Calculated properties

HgZn4S5 (mercury zinc sulfide) in #82 by SevenNet-0 (machine-learned potential) -> lowest Γ-point phonon frequency excluding acoustic modes (imaginary reported as negative) 60.60 cm⁻¹